Computed values

crystal & space group & method & result \\
\hline
Au$_9$AgPd$_2$ & #123 & r²SCAN & imaginary part of the interband dielectric function at 3 eV 8.2; imaginary part of the interband dielectric function at 5 eV 5.0 \\
Cu$_4$Mg$_5$ & #12 & r²SCAN & imaginary part of the interband dielectric function at 3 eV 7.0; imaginary part of the interband dielectric function at 5 eV 2.7 \\
Al$_2$AgTa & #123 & r²SCAN & imaginary part of the interband dielectric function at 3 eV 13; imaginary part of the interband dielectric function at 5 eV 12 \\
Sn$_2$Au$_2$LaBa & #164 & r²SCAN & imaginary part of the interband dielectric function at 3 eV 8.6; imaginary part of the interband dielectric function at 5 eV 7.4 \\
Al$_3$ZnAg$_3$ & #160 & r²SCAN & imaginary part of the interband dielectric function at 0.5 eV 37; imaginary part of the interband dielectric function at 0.75 eV 23; imaginary part of the interband dielectric function at 1 eV 18; imaginary part of the interband dielectric function at 1.25 eV 38; imaginary part of the interband dielectric function at 1.5 eV 44; imaginary part of the interband dielectric function at 2 eV 32 \\
AgPd$_3$Te & #11 & r²SCAN & imaginary part of the interband dielectric function at 3 eV 11; imaginary part of the interband dielectric function at 5 eV 6.7 \\
TiYAs$_2$ & #166 & r²SCAN & imaginary part of the interband dielectric function at 3 eV 14; imaginary part of the interband dielectric function at 5 eV 9.6 \\
Pd$_2$Y$_3$Ge$_3$ & #63 & r²SCAN & imaginary part of the interband dielectric function at 3 eV 11; imaginary part of the interband dielectric function at 5 eV 8.9 \\
Al$_6$GaZn$_5$ & #12 & r²SCAN & imaginary part of the interband dielectric function at 3 eV 9.8; imaginary part of the interband dielectric function at 5 eV 1.5 \\
Zr2Ga2Al & C2/m & r²SCAN & imaginary part of the interband dielectric function at 3 eV 16; imaginary part of the interband dielectric function at 5 eV 12 \\
Cu$_4$Zr$_3$Si$_4$ & #71 & r²SCAN & imaginary part of the interband dielectric function at 0.5 eV 41; imaginary part of the interband dielectric function at 0.75 eV 22; imaginary part of the interband dielectric function at 1 eV 21; imaginary part of the interband dielectric function at 1.25 eV 19; imaginary part of the interband dielectric function at 1.5 eV 17; imaginary part of the interband dielectric function at 2 eV 20 \\
Co$_3$ScGeC & #191 & r²SCAN & imaginary part of the interband dielectric function at 0.5 eV 35; imaginary part of the interband dielectric function at 0.75 eV 46; imaginary part of the interband dielectric function at 1 eV 33; imaginary part of the interband dielectric function at 1.25 eV 22; imaginary part of the interband dielectric function at 1.5 eV 28; imaginary part of the interband dielectric function at 2 eV 23 \\